Calculated properties

tetragonal HfZrPd₂ [P4/mmm, No. 123]
functional: DFT-r2SCAN
Bader volume averaged over Hf sites: 14.6 Å^3
Bader volume averaged over Zr sites: 14.3 Å^3
Bader volume averaged over Pd sites: 22.3 Å^3

tetragonal InSb₂Te [P4/mmm, No. 123]
functional: r2SCAN+rVV10
Bader volume averaged over In sites: 22.9 Å^3
Bader volume averaged over Sb sites: 29.8 Å^3
Bader volume averaged over Te sites: 34.2 Å^3

monoclinic RbSrZnBr₅ [C2/c, No. 15]
functional: r2SCAN+rVV10
Bader volume averaged over Rb sites: 30.2 Å^3
Bader volume averaged over Sr sites: 19.6 Å^3
Bader volume averaged over Zn sites: 13.9 Å^3
Bader volume averaged over Br sites: 43.9 Å^3

Sr2Pt2GaSn3 [Cm]
functional: DFT-r2SCAN
Bader volume averaged over Sr sites: 19.7 Å^3
Bader volume averaged over Pt sites: 26.9 Å^3
Bader volume averaged over Ga sites: 20.1 Å^3
Bader volume averaged over Sn sites: 27.0 Å^3

RbZr2Se6 [Immm]
functional: r2SCAN+rVV10
Bader volume averaged over Rb sites: 27.6 Å^3
Bader volume averaged over Zr sites: 13.2 Å^3
Bader volume averaged over Se sites: 28.4 Å^3

tetragonal Ca₂Ni₃GaAs₄ [P4̄m2, No. 115]
functional: DFT-r2SCAN
Bader volume averaged over Ca sites: 13.3 Å^3
Bader volume averaged over Ni sites: 14.3 Å^3
Bader volume averaged over Ga sites: 15.6 Å^3
Bader volume averaged over As sites: 21.4 Å^3

La3Ni3Si7 [Amm2]
functional: DFT-r2SCAN
Bader volume averaged over La sites: 20.4 Å^3
Bader volume averaged over Ni sites: 14.8 Å^3
Bader volume averaged over Si sites: 17.5 Å^3

MnTeSe [F-43m]
functional: DFT-r2SCAN
Bader volume averaged over Mn sites: 11.2 Å^3
Bader volume averaged over Te sites: 33.6 Å^3
Bader volume averaged over Se sites: 29.4 Å^3

HfNiSb [P-6m2]
functional: DFT-r2SCAN
Bader volume averaged over Hf sites: 15.2 Å^3
Bader volume averaged over Ni sites: 15.8 Å^3
Bader volume averaged over Sb sites: 23.6 Å^3

tetragonal MgIr₄ZnGa₂ [P4/mmm, No. 123]
functional: DFT-r2SCAN
Bader volume averaged over Mg sites: 4.6 Å^3
Bader volume averaged over Ir sites: 19.1 Å^3
Bader volume averaged over Zn sites: 9.4 Å^3
Bader volume averaged over Ga sites: 10.1 Å^3

Sr3LaIr8 [R3m]
functional: DFT-r2SCAN
Bader volume averaged over Sr sites: 15.6 Å^3
Bader volume averaged over La sites: 19.0 Å^3
Bader volume averaged over Ir sites: 20.3 Å^3

trigonal Tl₃Mn₂SnCl₉ [P3̄m1, No. 164]
functional: r2SCAN+U+rVV10
Bader volume averaged over Tl sites: 33.8 Å^3
Bader volume averaged over Mn sites: 10.8 Å^3
Bader volume averaged over Sn sites: 20.6 Å^3
Bader volume averaged over Cl sites: 29.8 Å^3

TiF4 [P-1]
functional: r2SCAN+rVV10
Bader volume averaged over Ti sites: 6.8 Å^3
Bader volume averaged over F sites: 14.3 Å^3

tetragonal YNi₄Sb₂ [P4₂/mnm, No. 136]
functional: DFT-r2SCAN
Bader volume averaged over Y sites: 15.1 Å^3
Bader volume averaged over Ni sites: 13.1 Å^3
Bader volume averaged over Sb sites: 22.5 Å^3

monoclinic Sc₄SnAsTe₂ [P2/m, No. 10]
functional: DFT-r2SCAN
Bader volume averaged over Sc sites: 12.2 Å^3
Bader volume averaged over Sn sites: 37.0 Å^3
Bader volume averaged over As sites: 32.7 Å^3
Bader volume averaged over Te sites: 38.1 Å^3

tetragonal La₃Ta₂N₅Se₂ [I4/mmm, No. 139]
functional: DFT-r2SCAN
Bader volume averaged over La sites: 19.2 Å^3
Bader volume averaged over Ta sites: 9.9 Å^3
Bader volume averaged over N sites: 13.4 Å^3
Bader volume averaged over Se sites: 29.4 Å^3

monoclinic Ba₂Al₃Si₂ [C2/m, No. 12]
functional: DFT-r2SCAN
Bader volume averaged over Ba sites: 29.1 Å^3
Bader volume averaged over Al sites: 18.9 Å^3
Bader volume averaged over Si sites: 36.0 Å^3

Nb2MnSi2 [C2/m]
functional: DFT-r2SCAN
Bader volume averaged over Nb sites: 14.9 Å^3
Bader volume averaged over Mn sites: 11.9 Å^3
Bader volume averaged over Si sites: 15.9 Å^3

Hf8RhCu3 [P4/mmm]
functional: DFT-r2SCAN
Bader volume averaged over Hf sites: 17.6 Å^3
Bader volume averaged over Rh sites: 21.7 Å^3
Bader volume averaged over Cu sites: 18.9 Å^3

rhombohedral FeCu₄ [R3̄m, No. 166]
functional: DFT-r2SCAN
Bader volume averaged over Fe sites: 11.6 Å^3
Bader volume averaged over Cu sites: 11.6 Å^3

monoclinic FrRbSnO₃ [C2/c, No. 15]
functional: DFT-r2SCAN
Bader volume averaged over Fr sites: 38.3 Å^3
Bader volume averaged over Rb sites: 24.5 Å^3
Bader volume averaged over Sn sites: 12.6 Å^3
Bader volume averaged over O sites: 17.4 Å^3

monoclinic Y₅Mg [Cm, No. 8]
functional: DFT-r2SCAN
Bader volume averaged over Y sites: 31.2 Å^3
Bader volume averaged over Mg sites: 32.4 Å^3

Hf2TaTe6 [C2/m]
functional: r2SCAN+rVV10
Bader volume averaged over Hf sites: 14.7 Å^3
Bader volume averaged over Ta sites: 16.1 Å^3
Bader volume averaged over Te sites: 37.6 Å^3

orthorhombic Ca₂HgSb [Amm2, No. 38]
functional: r2SCAN+rVV10
Bader volume averaged over Ca sites: 15.4 Å^3
Bader volume averaged over Hg sites: 39.7 Å^3
Bader volume averaged over Sb sites: 44.7 Å^3